formula	system	theory	remark	mean static electronic polarizability [Å³]
gaseous Pt(OH)(acac)	name: (acetylacetonato)(hydroxo)platinum	ωB97M-V without VV10//ωB97X-D3(BJ)	not checked against measurements	17.0
gaseous TeMe(NEt2)	name: (diethylamido)(methyl)tellurium	ωB97M-V without VV10//ωB97X-D3(BJ)	not checked against measurements	16.8